DFT results

When a (010)-cut slab of Be3ZnO4 (about 10 Å thick, orientation given in the ordered crystal's axes, with selenium in place of the outermost oxygen) is calculated with DFT-PBEsol (remark: doubtful), the work function is 5.04 eV.

When an atomically thin sheet of TiS2 (space group P-3m1) (5 layers thick) is calculated with PBE+D2, the work function is 5.84 eV.

We ran DFT-PBE on the (111) face of K (space group Im-3m) (7.6 Å thick film) (remark: doubtful: the k-mesh, or the interpolation on it, may be too coarse) and found that its work function is 2.16 eV. In experiments on K (Im-3m), the work function is 2.3 eV (approximate).

When the (0001) face of Te-I (7.9 Å thick film) is calculated with DFT-PBE, the work function is 4.91 eV. Measurements on Te (P3121) find a work function of 4.7 eV (polycrystal, preferred literature value).

We ran optB86b-vdW on the (110) surface of PtAgCuZn (space group Pmm2) (6.7 Å film) (remark: doubtful: the k-mesh, or the interpolation on it, may be too coarse) and found that its work function is 5.03 eV.

We ran DFT-PBE on the (11-20) face of ScTaC2 (space group R-3m) (4.8 Å thick film) and found that its work function is 3.93 eV.

We ran DFT-PBE on an atomically thin sheet of WMoO6 (space group Amm2) (2 layers thick) (remark: doubtful) and found that its work function is 8.74 eV.

We ran DFT-HSE06 on an atomically thin sheet of NiGaS2Br2 (space group Pmm2) (1 ML) (remark: doubtful: this k-mesh is coarse for a metal) and found that its work function is 6.07 eV.

We ran DFT-r2SCAN on the (110) face of IrCoAl2 (space group Fm-3m) (4.1 Å thick film) and found that its work function is 4.89 eV.

When the (111) face of CuNi3 (space group Pm-3m) (8.1 Å thick film) is calculated with DFT-PBE, the work function is 4.99 eV.

We ran DFT-PBE on the (001) face of TiSi2-type TiGe2 (13.2 Å thick film) and found that its work function is 4.10 eV.

When the (100) face of VWN2 (space group Imm2) (7.1 Å thick film) is calculated with DFT-PBE, the work function is 4.49 eV.